{"compound": "Sn2TiS2Se4", "space_group": "P-3m1", "method": "r²SCAN+rVV10", "volume per atom [Å^3/atom]": 24.1}
{"compound": "AuNiP", "space_group": "No. 129", "method": "HSEsol", "calculated band gap Eg [eV]": 0.00}